Calculated properties

DFT-PBEsol run on Fr2KAlCl6 [Fm-3m] finished: median optical transition energy = 9.935 eV, Poisson's ratio (Voigt–Reuss–Hill average) = 0.286, speed of sound (longitudinal, polycrystalline) = 2.948 km s⁻¹, isotropic aggregate V_S = 1.613 km s⁻¹, Debye temperature from elastic constants = 172.7 K
DFT-r2SCAN run on CsTaF6 [R-3m], on the lattice of RbTaF6 finished: median optical transition energy = 13.11 eV
DFT-r2SCAN run on CsAlSe2 [#71], P = 8 GPa finished: median optical transition energy = 7.038 eV
SG4 run on BaGa4O7 [#31] finished: median optical transition energy = 9.174 eV
TASK run on Ba4PbSeI2 [#10], -4.5% equibiaxial strain in (001) finished: median optical transition energy = 3.710 eV
DFT-HSE06 run on CuAlS2 [#31] finished: median optical transition energy = 7.062 eV
HSE06+BSE run on HgPtF6 [#148] finished: median optical transition energy = 6.747 eV
DFT-PBEsol run on Pb3Be3S2Se4 [#8] finished: median optical transition energy = 4.099 eV, hole conductivity effective mass (directional harmonic mean) = 0.530 m₀
r²SCAN+D3(BJ) run on CdAs2 [#98], -1% equibiaxial strain in (110) finished: median optical transition energy = 3.398 eV
SCAN+rVV10 run on Y2Sc2InN5 [#44] finished: median optical transition energy = 5.319 eV
rev-vdW-DF2 run on 4H-SnS2 [#186], ε_[11-20] = -2%, uniaxial finished: median optical transition energy = 4.885 eV, ΔE vs. the undeformed cell = 3.427 meV per atom, longitudinal stress in uniaxial tension (+) or compression (−) = -2.375 GPa
rev-vdW-DF2 run on AuS2Cl [#20] finished: median optical transition energy = 2.180 eV
TASK run on ScCuS2O8 [#12] finished: median optical transition energy = 12.46 eV
HSE06+BSE run on B2PN [Amm2] finished: median optical transition energy = 3.431 eV
TASK run on Pb3SnSe3Te [#38] finished: median optical transition energy = 3.175 eV
DFT-HSE06 run on PbS [#63], P = 6 GPa finished: median optical transition energy = 3.747 eV
DFT-PBEsol run on γ-Si3N4, (111)-plane biaxial strain: +3%, cell clamped out of plane finished: median optical transition energy = 9.294 eV, ΔE vs. the undeformed cell = 35.75 meV per atom, mean in-plane stress σ_∥ (positive = tensile) = 21.77 GPa
mTASK run on Mg2SnSiAs4 [#82], -1% equibiaxial strain in (100) finished: median optical transition energy = 5.476 eV
mBJ run on Cs2AlGaC4O12 [#2], ε_[100] = +1%, uniaxial finished: median optical transition energy = 15.41 eV
MS2 run on MgC2 [P42/mnm], +0.8% biaxial strain in the (001) plane finished: median optical transition energy = 6.963 eV, ΔE vs. the undeformed cell = 1.012 meV per atom, mean in-plane stress σ_∥ (positive = tensile) = 1.851 GPa
HSE06+BSE run on Cs2Ba2PAs [#99] finished: median optical transition energy = 3.508 eV
HSE12s run on LiBi2NbO6 [#146], R3 atomic arrangement with 71% mixed pairs (remark: doubtful: a label or description may not fit the structure that was computed) finished: median optical transition energy = 7.275 eV
WC run on Sr2SH2 [P-3m1], +6.75% shear strain between [1-100] and [0001] finished: median optical transition energy = 6.208 eV
DFT-PBEsol run on Ba2ScBiSn2O9 [#65] finished: median optical transition energy = 6.311 eV